DFT results

Formula, Symmetry, System, Theory, Quadrupole coupling eQVzz/h of ⁷³Ge [MHz], Net spin on the atom (in its Voronoi cell) [electrons]
rutile germania, No. 136, "Cr substitutional on Ge, charge -1, spin 3/2, about D2h symmetry, nucleus: Ge with 6 O at 1.84 to 1.92 Å, 2.86 Å from the atom with the most spin, mean of 2 alike", DD-PBE0 on HSE06 geometries, -24.5, 0.006